Y2SiAlC in P4/mmm by HSE06 → atomic volume 19 Å³/atom